Simulation summary

With HSE12s, we obtain for a sheet of Sn4Se3Te (+0.75% biaxial strain in its plane) a valence band maximum below the vacuum level of 4.73 eV. Calculations on Na2LiSbS4 (I-4) with HSE06 (remark: doubtful) yield a me* of 0.85 m_e. With HSE06+D3(BJ), we obtain for C6H16O4P2 (P-1, No. 2) a computed bandgap of 4.76 eV. With MACE-MPA-0 (machine-learned potential), we obtain for Hf4VMoN4 (Cm) (remark: without LO-TO splitting) a top zone-centre optical mode of 608 1/cm. With r2SCAN, we obtain for PbTl2BeTe4 (Fmm2, No. 42) an average volume per atom of 32.1 Å3/atom. With SevenNet-0 (machine-learned potential), we obtain for YNaK2Cl6 (R-3, No. 148) (-1.5% biaxial strain in the (0001) plane) an average volume per atom of 29.8 Å3/atom. With SevenNet-0 (machine-learned potential), we obtain for CuTbC2 (Amm2, No. 38) a G_Hill of 52.08 GPa, an E_Hill of 136.5 GPa, a Poisson's ratio (Voigt–Reuss–Hill average) of 0.310, a longitudinal wave velocity of the polycrystalline aggregate of 4.872 km/s, a shear sound speed (polycrystalline) of 2.554 km/s and an elastic Debye temperature θD of 363.4 K. Calculations on MnK3Cl5 (I4/mcm, No. 140) with r²SCAN+rVV10 yield an E_f of -2.09 eV/atom.